DFT results

Q: What does DFT (r2SCAN) give for the 36 Zn atoms in amorphous 2:1:3 indium-gallium-zinc oxide (defect-free, quenched sample 6) (remark: not checked against measurements; a learned potential made the glass)?
A: The σ of the initial-state Zn 1s CLS over atoms is 0.30 eV, the min. Zn 1s ΔE$_B$ (initial state, vs. mean) is -0.57 eV and the initial-state E$_B$,max − ⟨E$_B$⟩ for the Zn 1s level of these atoms is 0.59 eV.

Q: What does DFT (r2SCAN) give for the 12 Zn atoms in amorphous 2:3:1 indium-gallium-zinc oxide (defect-free, quenched sample 7) (remark: not checked against measurements; a learned potential made the glass)?
A: The σ of the initial-state Zn 1s CLS over atoms is 0.18 eV, the min. Zn 1s ΔE$_B$ (initial state, vs. mean) is -0.31 eV and the initial-state E$_B$,max − ⟨E$_B$⟩ for the Zn 1s level of these atoms is 0.21 eV.

Task: estimate the DFT (r2SCAN) result for the 28 Zn atoms in amorphous 2:1:2 indium-gallium-zinc oxide (defect-free, quenched sample 5) (remark: not checked against measurements; a learned potential made the glass).
Answer: σ of the initial-state Zn 1s CLS over atoms 0.28 eV, min. Zn 1s ΔE$_B$ (initial state, vs. mean) -0.55 eV and initial-state E$_B$,max − ⟨E$_B$⟩ for the Zn 1s level of these atoms 0.62 eV